1. trigonal O₆SrTeZr (space group P312, No. 149): r²SCAN largest eigenvalue of κ_lat (r2SCAN, phonon BTE, T = 300 K) 6.05 W/(m·K)
2. Y3GaO6 (space group Cmc21): r²SCAN largest eigenvalue of κ_lat (r2SCAN, phonon BTE, T = 300 K) 7.23 W/(m·K)
3. tetragonal BeMgTe₂ (space group I4̄2d, No. 122): r²SCAN+rVV10 largest eigenvalue of κ_lat (r2SCAN, phonon BTE, T = 300 K) 15.97 W/(m·K), increase in lattice thermal conductivity on isotopic purification at 300 K (dispersion-corrected r2SCAN) 13.5 %
4. orthorhombic GeN₂Zn (space group Pna2₁, No. 33): r²SCAN largest eigenvalue of κ_lat (r2SCAN, phonon BTE, T = 300 K) 66.16 W/(m·K), r2SCAN gain in phonon thermal conductivity at 300 K with all elements monoisotopic 7.9 %
5. orthorhombic O₃SrZn₂ (space group Cmc2₁, No. 36), temperature: 300: r²SCAN largest eigenvalue of κ_lat (r2SCAN, phonon BTE, T = 300 K) 5.21 W/(m·K), isotopically pure average lattice thermal conductivity at 300 K (r2SCAN, BTE) 4.46 W/(m·K), fractional four-phonon contribution to the inverse lifetime of heat-carrying phonons at 300 K from Boltzmann transport theory at the r2SCAN level 7.5 %, Λ50 at 300 K (phonon BTE, r2SCAN) 13.9 nm, κL along a at 300 K (BTE, r2SCAN) 3.48 W/(m·K), b-axis lattice thermal conductivity at 300 K from the Boltzmann transport equation with r2SCAN 4.53 W/(m·K)
6. Cu2CdSiSe4 (space group Pmn21): r²SCAN largest eigenvalue of κ_lat (r2SCAN, phonon BTE, T = 300 K) 3.26 W/(m·K)
7. cubic AuTe₃Y₄ (space group Pm3̄m, No. 221), temperature: 300: r²SCAN+rVV10 (remark: without scattering by electrons; metallic, and in good metals electrons carry most of the heat; the lattice part leaves out scattering by electrons, so may be too high) largest eigenvalue of κ_lat (r2SCAN, phonon BTE, T = 300 K) 10.25 W/(m·K), isotopically pure average lattice thermal conductivity at 300 K (r2SCAN, BTE) 10.35 W/(m·K), κL along a at 300 K (BTE, r2SCAN) 10.25 W/(m·K), b-axis lattice thermal conductivity at 300 K from the Boltzmann transport equation with r2SCAN 10.25 W/(m·K), lattice thermal conductivity along the c axis at 300 K (BTE, r2SCAN) 10.25 W/(m·K)
8. 1T-S₂Sn: r²SCAN+rVV10 largest eigenvalue of κ_lat (r2SCAN, phonon BTE, T = 300 K) 16.19 W/(m·K)
9. orthorhombic Ba₄O₁₀Ti₃ (space group Fmm2, No. 42): r²SCAN largest eigenvalue of κ_lat (r2SCAN, phonon BTE, T = 300 K) 4.22 W/(m·K)
10. orthorhombic Ba₂Sb₂Zn (space group Ibam, No. 72): r²SCAN largest eigenvalue of κ_lat (r2SCAN, phonon BTE, T = 300 K) 1.69 W/(m·K), r2SCAN gain in phonon thermal conductivity at 300 K with all elements monoisotopic 0.4 %
11. orthorhombic BiNbO₆Ti (space group Pna2₁, No. 33), temperature: 300: r²SCAN largest eigenvalue of κ_lat (r2SCAN, phonon BTE, T = 300 K) 2.65 W/(m·K), isotopically pure average lattice thermal conductivity at 300 K (r2SCAN, BTE) 1.86 W/(m·K), fractional four-phonon contribution to the inverse lifetime of heat-carrying phonons at 300 K from Boltzmann transport theory at the r2SCAN level 17.5 %, Λ50 at 300 K (phonon BTE, r2SCAN) 2.2 nm, κL along a at 300 K (BTE, r2SCAN) 1.49 W/(m·K), b-axis lattice thermal conductivity at 300 K from the Boltzmann transport equation with r2SCAN 1.40 W/(m·K)
12. trigonal Au₂GaInO₄ (space group P3̄m1, No. 164): r²SCAN largest eigenvalue of κ_lat (r2SCAN, phonon BTE, T = 300 K) 21.22 W/(m·K)
13. orthorhombic Al₅Sb₃Te₃ (space group Pmm2, No. 25): r²SCAN largest eigenvalue of κ_lat (r2SCAN, phonon BTE, T = 300 K) 13.72 W/(m·K)
14. orthorhombic Cd₃Mg₂S₄Te (space group Cmc2₁, No. 36), temperature: 300, grain: 20: r²SCAN largest eigenvalue of κ_lat (r2SCAN, phonon BTE, T = 300 K) 4.13 W/(m·K), isotopically pure average lattice thermal conductivity at 300 K (r2SCAN, BTE) 3.28 W/(m·K), fractional four-phonon contribution to the inverse lifetime of heat-carrying phonons at 300 K from Boltzmann transport theory at the r2SCAN level 14.2 %, Λ50 at 300 K (phonon BTE, r2SCAN) 197.3 nm, κL along a at 300 K (BTE, r2SCAN) 2.53 W/(m·K), b-axis lattice thermal conductivity at 300 K from the Boltzmann transport equation with r2SCAN 3.02 W/(m·K)
15. trigonal AlCNSi (space group P3m1, No. 156): r²SCAN largest eigenvalue of κ_lat (r2SCAN, phonon BTE, T = 300 K) 334.33 W/(m·K), r2SCAN gain in phonon thermal conductivity at 300 K with all elements monoisotopic 2.6 %
16. Al2Si2O7 (space group C2/c), temperature: 300, grain: 1: r²SCAN+rVV10 largest eigenvalue of κ_lat (r2SCAN, phonon BTE, T = 300 K) 23.16 W/(m·K), isotopically pure average lattice thermal conductivity at 300 K (r2SCAN, BTE) 21.11 W/(m·K), fractional four-phonon contribution to the inverse lifetime of heat-carrying phonons at 300 K from Boltzmann transport theory at the r2SCAN level 8.4 %, Λ50 at 300 K (phonon BTE, r2SCAN) 137.1 nm, κL along a at 300 K (BTE, r2SCAN) 20.77 W/(m·K), b-axis lattice thermal conductivity at 300 K from the Boltzmann transport equation with r2SCAN 19.23 W/(m·K)
17. O₄SiZn₂-III (space group Pnma, No. 62): r²SCAN largest eigenvalue of κ_lat (r2SCAN, phonon BTE, T = 300 K) 12.90 W/(m·K)
18. rhombohedral AlCOSc (space group R3̄m, No. 166), temperature: 300, grain: 20: r²SCAN largest eigenvalue of κ_lat (r2SCAN, phonon BTE, T = 300 K) 17.52 W/(m·K), isotopically pure average lattice thermal conductivity at 300 K (r2SCAN, BTE) 17.39 W/(m·K), fractional four-phonon contribution to the inverse lifetime of heat-carrying phonons at 300 K from Boltzmann transport theory at the r2SCAN level 4.3 %, Λ50 at 300 K (phonon BTE, r2SCAN) 65.2 nm, κL along a at 300 K (BTE, r2SCAN) 17.52 W/(m·K), b-axis lattice thermal conductivity at 300 K from the Boltzmann transport equation with r2SCAN 17.52 W/(m·K)
19. rhombohedral CaMgS₂ (space group R3̄m, No. 166): r²SCAN largest eigenvalue of κ_lat (r2SCAN, phonon BTE, T = 300 K) 10.47 W/(m·K)
20. monoclinic AsCdSb (space group C2, No. 5): r²SCAN+rVV10 largest eigenvalue of κ_lat (r2SCAN, phonon BTE, T = 300 K) 3.25 W/(m·K)
21. orthorhombic O₂PtRb₂ (space group Immm, No. 71), temperature: 300: r²SCAN largest eigenvalue of κ_lat (r2SCAN, phonon BTE, T = 300 K) 14.32 W/(m·K), isotopically pure average lattice thermal conductivity at 300 K (r2SCAN, BTE) 6.00 W/(m·K), fractional four-phonon contribution to the inverse lifetime of heat-carrying phonons at 300 K from Boltzmann transport theory at the r2SCAN level 19.0 %, Λ50 at 300 K (phonon BTE, r2SCAN) 10.2 nm, κL along a at 300 K (BTE, r2SCAN) 14.32 W/(m·K), b-axis lattice thermal conductivity at 300 K from the Boltzmann transport equation with r2SCAN 2.15 W/(m·K)
22. Ca3SbBO3 (space group P63/mmc): r²SCAN largest eigenvalue of κ_lat (r2SCAN, phonon BTE, T = 300 K) 3.02 W/(m·K)
23. orthorhombic B₄MoY (space group Pbam, No. 55), temperature: 300: r²SCAN largest eigenvalue of κ_lat (r2SCAN, phonon BTE, T = 300 K) 48.65 W/(m·K), isotopically pure average lattice thermal conductivity at 300 K (r2SCAN, BTE) 47.05 W/(m·K), fractional four-phonon contribution to the inverse lifetime of heat-carrying phonons at 300 K from Boltzmann transport theory at the r2SCAN level 1.7 %, Λ50 at 300 K (phonon BTE, r2SCAN) 209.5 nm, κL along a at 300 K (BTE, r2SCAN) 42.67 W/(m·K), b-axis lattice thermal conductivity at 300 K from the Boltzmann transport equation with r2SCAN 39.13 W/(m·K)
24. tetragonal As₄CdGa₄S (space group I4̄, No. 82), temperature: 300: r²SCAN+rVV10 largest eigenvalue of κ_lat (r2SCAN, phonon BTE, T = 300 K) 7.10 W/(m·K), isotopically pure average lattice thermal conductivity at 300 K (r2SCAN, BTE) 7.05 W/(m·K), fractional four-phonon contribution to the inverse lifetime of heat-carrying phonons at 300 K from Boltzmann transport theory at the r2SCAN level 8.5 %, Λ50 at 300 K (phonon BTE, r2SCAN) 164.8 nm, κL along a at 300 K (BTE, r2SCAN) 7.10 W/(m·K), b-axis lattice thermal conductivity at 300 K from the Boltzmann transport equation with r2SCAN 7.10 W/(m·K)
25. trigonal CdMg₄Te₅ (space group P3m1, No. 156): r²SCAN+rVV10 largest eigenvalue of κ_lat (r2SCAN, phonon BTE, T = 300 K) 6.63 W/(m·K)
26. La2WN3 (space group C2/c), temperature: 300: r²SCAN (remark: without scattering by electrons; metallic, and in good metals electrons carry most of the heat; the lattice part leaves out scattering by electrons, so may be too high) largest eigenvalue of κ_lat (r2SCAN, phonon BTE, T = 300 K) 6.52 W/(m·K), isotopically pure average lattice thermal conductivity at 300 K (r2SCAN, BTE) 6.08 W/(m·K), κL along a at 300 K (BTE, r2SCAN) 6.39 W/(m·K), b-axis lattice thermal conductivity at 300 K from the Boltzmann transport equation with r2SCAN 6.21 W/(m·K), lattice thermal conductivity along the c axis at 300 K (BTE, r2SCAN) 5.56 W/(m·K)
27. rhombohedral AsGaSZn (space group R3m, No. 160), temperature: 300: r²SCAN largest eigenvalue of κ_lat (r2SCAN, phonon BTE, T = 300 K) 20.02 W/(m·K), isotopically pure average lattice thermal conductivity at 300 K (r2SCAN, BTE) 20.53 W/(m·K), fractional four-phonon contribution to the inverse lifetime of heat-carrying phonons at 300 K from Boltzmann transport theory at the r2SCAN level 9.9 %, Λ50 at 300 K (phonon BTE, r2SCAN) 197.1 nm, κL along a at 300 K (BTE, r2SCAN) 20.02 W/(m·K), b-axis lattice thermal conductivity at 300 K from the Boltzmann transport equation with r2SCAN 20.02 W/(m·K)
28. Mg2GaSbN4 (space group Pmn21): r²SCAN largest eigenvalue of κ_lat (r2SCAN, phonon BTE, T = 300 K) 76.82 W/(m·K)
29. Ag2CdSiTe4 (space group I-4), temperature: 300: r²SCAN+rVV10 largest eigenvalue of κ_lat (r2SCAN, phonon BTE, T = 300 K) 0.79 W/(m·K), isotopically pure average lattice thermal conductivity at 300 K (r2SCAN, BTE) 0.78 W/(m·K), fractional four-phonon contribution to the inverse lifetime of heat-carrying phonons at 300 K from Boltzmann transport theory at the r2SCAN level 30.0 %, Λ50 at 300 K (phonon BTE, r2SCAN) 37.5 nm, κL along a at 300 K (BTE, r2SCAN) 0.79 W/(m·K), b-axis lattice thermal conductivity at 300 K from the Boltzmann transport equation with r2SCAN 0.79 W/(m·K)
30. wurtzite-derived Mg₂N₃P: r²SCAN largest eigenvalue of κ_lat (r2SCAN, phonon BTE, T = 300 K) 31.98 W/(m·K)
31. rhombohedral La₃S₆Y (space group R3̄, No. 148): r²SCAN+rVV10 largest eigenvalue of κ_lat (r2SCAN, phonon BTE, T = 300 K) 3.94 W/(m·K)
32. orthorhombic GeP₂Rb₂ (space group Ibam, No. 72): r²SCAN+rVV10 largest eigenvalue of κ_lat (r2SCAN, phonon BTE, T = 300 K) 3.40 W/(m·K)